Calculated properties

crystal; symmetry; case; functional; remark; result
Mo2 Nb2 S5 Se3; P1, triclinic; -; HSE06+D3(BJ); doubtful: the cell's symmetry or starting geometry may have kept it from a lower structure; near-Fermi-level density of states (DOS, window half-width ≈ 0.4 eV) 0.374 states/eV per atom
Ca1 Pd7; Fm3̄m, cubic; V_Pd⁰ center (next to 2 Ca and 10 Pd), supercell of 32 atoms; HSE06; -; near-Fermi-level density of states (DOS, window half-width ≈ 0.4 eV) 0.810 states/eV per atom
Ca1 Ge2 Pt1 Si1; I4mm, tetragonal; Cd_Ca center, 1 out of 5; r2SCAN; -; near-Fermi-level density of states (DOS, window half-width ≈ 0.4 eV) 0.303 states/eV per atom
B2 Co1 Nb1; Pnma, orthorhombic; Rh_Co center, 1 out of 8; r²SCAN+rVV10; -; near-Fermi-level density of states (DOS, window half-width ≈ 0.4 eV) 0.496 states/eV per atom
Co2 Fe2 Nb1 Zr1; Imm2, orthorhombic; -; mBEEF; -; "near-Fermi-level density of states (DOS, window half-width ≈ 0.4 eV) 0.864 states/eV per atom; spin polarization near EF -19.13 %; maximum atom-resolved spin moment 2.116 Bohr magnetons"
AlB2-type scandium diboride; -; Ga_Sc center, doped with 5.56% gallium; LDA; -; near-Fermi-level density of states (DOS, window half-width ≈ 0.4 eV) 0.288 states/eV per atom
Al5 Ru6 Ta1; C2/m, monoclinic; -; r²SCAN+rVV10; -; near-Fermi-level density of states (DOS, window half-width ≈ 0.4 eV) 0.618 states/eV per atom
AgAuSn; F-43m; -; r2SCAN; -; near-Fermi-level density of states (DOS, window half-width ≈ 0.4 eV) 0.372 states/eV per atom
Nb3MoCo8; P3m1; -; r2SCAN; -; "near-Fermi-level density of states (DOS, window half-width ≈ 0.4 eV) 1.109 states/eV per atom; spin polarization near EF -26.87 %; maximum atom-resolved spin moment 1.822 Bohr magnetons"
Se1 Si3 Te3 Y8; R3̄m, rhombohedral; Se_Si⁰ center, supercell of 30 atoms; PBEsol; -; near-Fermi-level density of states (DOS, window half-width ≈ 0.4 eV) 0.424 states/eV per atom
Al4 Cu9; P4̄3m, cubic; V_Al⁰ center (11-fold site), supercell of 52 atoms; LDA; -; near-Fermi-level density of states (DOS, window half-width ≈ 0.4 eV) 0.229 states/eV per atom
Al6 Mo1 Ti1; P4/mmm, tetragonal; -; PBEsol; -; near-Fermi-level density of states (DOS, window half-width ≈ 0.4 eV) 0.390 states/eV per atom
Ag1 Ga2 Sc4 Zn1; R3̄m, rhombohedral; V_Ga⁰ center, supercell of 32 atoms; HSE06; -; near-Fermi-level density of states (DOS, window half-width ≈ 0.4 eV) 0.552 states/eV per atom
In2 Ni9 Sc1; C2/m, monoclinic; Pb_In center, 1 out of 6; HSE06; doubtful: the cell isn't fully relaxed; "near-Fermi-level density of states (DOS, window half-width ≈ 0.4 eV) 0.327 states/eV per atom; spin polarization near EF -11.00 %; total spin moment per cell 18.69 Bohr magnetons; maximum atom-resolved spin moment 0.883 Bohr magnetons"
La3Ga3Al8; Immm; Ge substituting for Ga (12-fold site), 1 in 9; r2SCAN; -; near-Fermi-level density of states (DOS, window half-width ≈ 0.4 eV) 0.348 states/eV per atom
MnFe3; P63/mmc; Ru substituting for Fe, 1 in 18; r2SCAN; doubtful: the cells may differ in a second way, such as a distortion that only some of them made, so their differences needn't come from the stated change; "near-Fermi-level density of states (DOS, window half-width ≈ 0.4 eV) 0.727 states/eV per atom; spin polarization near EF -49.72 %"
Bi1 Sb1 Zr6; Pm3̄, cubic; Bi_Sb⁰ center, supercell of 32 atoms; LDA; -; near-Fermi-level density of states (DOS, window half-width ≈ 0.4 eV) 1.332 states/eV per atom
NbAu2; P6/mmm; -; HSE03; -; near-Fermi-level density of states (DOS, window half-width ≈ 0.4 eV) 0.277 states/eV per atom
Ag1 Mg1 Y2; Fm3̄m, cubic; -; HSE06; -; near-Fermi-level density of states (DOS, window half-width ≈ 0.4 eV) 0.704 states/eV per atom
Ge8 Nb1 Ti3; C222, orthorhombic; Hf_Ti center (site 2 of 2), 1 out of 6; PBEsol; -; near-Fermi-level density of states (DOS, window half-width ≈ 0.4 eV) 0.319 states/eV per atom
Ag1 Ba1 Bi1; P6̄m2, hexagonal; -; rev-vdW-DF2; doubtful; near-Fermi-level density of states (DOS, window half-width ≈ 0.4 eV) 0.271 states/eV per atom
Ti3Ru2Au; P4/mmm; neutral Ti-on-Au antisite, 24-atom cell; optB88-vdW; -; near-Fermi-level density of states (DOS, window half-width ≈ 0.4 eV) 0.824 states/eV per atom
Co1 Rh2 Ti1; C2/m, monoclinic; -; PBEsol; -; "near-Fermi-level density of states (DOS, window half-width ≈ 0.4 eV) 1.103 states/eV per atom; spin polarization near EF -7.12 %; Voigt–Reuss–Hill shear modulus 128.3 GPa; Young's modulus (Voigt–Reuss–Hill average) 328.3 GPa; maximum atom-resolved spin moment 0.232 Bohr magnetons; νH 0.280"
Au1 Bi2 Cu3 Sn2; P3m1, trigonal; V_Bi⁰ center (next to 3 Au and 3 Cu), supercell of 32 atoms; r²SCAN+SOC; -; near-Fermi-level density of states (DOS, window half-width ≈ 0.4 eV) 0.388 states/eV per atom